Sn3S2Se4 in R3, rhombohedral (at 1 gigapascals) was studied in RPBE+D3(BJ), where its calculated VBM–CBM gap equals 0.5 eV.